Computed values

Calculations on grattarolaite (Fe$_3$PO$_7$) ((0001)-plane biaxial strain: +2.4%) with LDA (remark: not the ground state) yield a net magnetization of 1.36 μ_B/atom. Calculations on SmCo2Al3 (P6/mmm) (+0.5% biaxial strain in the (0001) plane) with r2SCAN (remark: doubtful: the run may have ended in a false, metastable or unconverged electronic or spin state) yield a net magnetization of 1.26 μ_B/atom. With revPBE, we obtain for FeCoNi$_2$ (#47) a net magnetization of 1.41 μ_B/atom. Calculations on MnRu$_3$ (#65) with RPBE yield a net magnetization of 1.05 μ_B/atom.